First-principles data

compound	case	method	remark	result
a bilayer of GaSe-type Ga2SSe (S-Ga-Ga-Se from the bottom) on H-MoTe2 in AbA CaaC stacking	sites lettered from the bottom, anions in capitals, strained to a common lattice	r2SCAN+rVV10	not checked against measurements	computed band gap 1.03 eV
baddeleyite-type (P21/c) ZrO2 with Sr substituting 3.12% of the cations, dopant-compensating vacancies on 1.56% of the O sites and additional uncompensated vacancies on 3.12% of the O sites	fully relaxed, single Zr31SrO61 SQS	HSE06	not checked against measurements	computed band gap (counting any defect levels) 1.58 eV
rutile-type TiO2 with 1 B on the Ti sublattice and 1 F on the O sublattice per 16-formula-unit cell	lowest-energy configuration found, zero stress, space group P1	PBEsol	not checked against measurements; the rutile cell can't hold a distortion that may lower it	computed band gap 2.00 eV
ZrO2 in the tetragonal P42/nmc phase with 6.25% calcium and 12.5% tantalum substitution on the cation sublattice	fully relaxed, single Zr26Ta4Ca2O64 SQS	HSE06	not checked against measurements; the tetragonal cell is distorted, and is tetragonal only on average	computed band gap (counting any defect levels) 5.42 eV
wurtzite GaN alloyed with Be and Ge at 4.17% and 4.17% of the cation sites, respectively	zero stress, single Ga44Be2Ge2N48 SQS, homogeneous polarization switching via the nonpolar h-BN-like phase	HSE06 on r2SCAN+rVV10 geometries	-	computed band gap (at the transition state) 2.72 eV
anatase TiO2 with 2 In for Ti and 1 Mo for Ti in 16 formula units	lowest arrangement found, stress-free, space group C2	DD-PBE0 on r2SCAN+rVV10 geometries	not checked against measurements	computed band gap 3.55 eV
nonpolar orthorhombic Pbcn polymorph of Hf0.5Zr0.5O2 in which Sc occupies 3.12% of the metal positions and H occupies 1.56% of the anion positions	fully relaxed, single Zr16Hf15ScO63H SQS	HSE06 on r2SCAN+rVV10 geometries	not checked against measurements	computed band gap (counting any defect levels) 6.04 eV
Ruddlesden–Popper (RP) compound Sr4Zr3O10	pseudomorphic (001) layer, equibiaxial strain +2%, crystal symmetry P21/c	LDA	not checked against measurements; the Ruddlesden-Popper cell can't hold tilts that may lower it	computed band gap 3.57 eV
zinc blende GaN with Mg on 37.5% of the cation sites and W on 12.5% of the cation sites	stress-free, one quasi-random Ga24Mg18W6N48 cell	r²SCAN	the same calculation in HSE06 missed its lab check	computed band gap (counting any defect levels) 1.03 eV
layered hexagonal (held flat) GaN with Zn on 16.7% of the cation sites and Sn on 16.7% of the cation sites	stress-free, one quasi-random Ga32Zn8Sn8N48 cell	LDA	the same calculation in HSE06 missed its lab check	computed band gap (counting any defect levels) 0.45 eV
Al0.75Sc0.25N in the layered hexagonal phase constrained flat, with anion-site O at 6.25% and compensating cation vacancies at 2.08% of cation sites	lattice-matched in plane to wurtzite (0001), biaxially strained by -3%, one SQS supercell (Al35Sc12N45O3)	HSE06 on r2SCAN+rVV10 geometries	this method missed its lab check	computed band gap (counting any defect levels) 3.22 eV
6-layer WS2 in AbA BcB AbA CaC AbA BcB stacking	site order: bottom to top, uppercase = anion	rev-vdW-DF2	not checked against measurements	computed band gap 1.05 eV
antipolar orthorhombic (Pbca) HfO2 with La on 6.25% of the cation sites and compensating vacancies on 1.56% of the O sites	clamped to the polar phase's (111) plane at 0% biaxial strain, in its own lowest orientation, one quasi-random Hf30La2O63 cell	r²SCAN	not checked against measurements	computed band gap (counting any defect levels) 4.19 eV
polar orthorhombic (Pca21) ZrO2 with N on 3.12% of the anion sites and H on 3.12% of the anion sites	uniform P → −P switching, polar ↔ spacer layer conversion, unstressed Zr32O60N2H2 cell	HSE06 on r2SCAN+rVV10 geometries	-	computed band gap (at the transition state) 4.87 eV
wurtzite ZnO with Na on 8.33% of the cation sites and Sc on 8.33% of the cation sites	stress-free, one quasi-random Zn40Na4Sc4O48 cell	HSE06	this method missed its lab check	computed band gap (counting any defect levels) 2.63 eV
wurtzite AlN alloyed with Zn and Ti at 8.33% and 8.33% of the cation sites, respectively	(0001) film, -2% biaxial strain, one Al40Zn4Ti4N48 SQS, lowest-barrier unconstrained switching path found, 48 f.u.	HSE06 on r2SCAN+rVV10 geometries	-	computed band gap (at the transition state) 2.71 eV